At the DD-RSH-CAM level, iridium substituting for bismuth in monoclinic BiSbTe3 (P2/m) (chemically ordered alloy) shows a distance from the Ir atom to its nearest neighbour, Te (charge 0) of 2.67 Å and a displacement of the Ir atom from the lattice site (charge 0) of 0.32 Å.